Computed values

At the GGA-PBE level, spinel Ni₂O₄Zn (spin-unpolarized) shows a relative energy E_rel (FM-initialized state taken as zero) of 115.5 meV per Ni atom.
At the vdW-DF level, monoclinic NiO₄W (spin-unpolarized) shows a relative energy E_rel (FM-initialized state taken as zero) of 671.5 meV per Ni atom.